DFT results

orthorhombic CuS2 [Pnnm] by r2SCAN+rVV10 -> E_f -0.21 eV/atom
orthorhombic BaNi2Si2 [Cmcm] by DFT (r2SCAN) -> E_f -0.59 eV/atom
cubic IrAlSi [F-43m] by DFT-PBEsol -> E_f -0.62 eV/atom
tetragonal Ti3In4 [P4/mbm] by DFT-PBEsol -> E_f -0.08 eV/atom